Compound	Space group	Functional	Result
Hf2ON2	P1	HSE06	calculated direct band gap 2.35 eV; calculated band gap including spin-orbit coupling 2.04 eV; calculated minimum direct band gap with spin-orbit coupling 2.34 eV
Mg3(AsO4)2 (magnesium arsenate)	I-4	HSE06	calculated direct band gap 5.64 eV; calculated band gap including spin-orbit coupling 5.45 eV